Computed values

When SnGeHfSiO8 [Imm2, no. 44] is calculated with r²SCAN, the SnGeSi2O8–SnGeHf2O8 mixing energy (Imm2 endmembers as reference) is 37.63 meV atom⁻¹.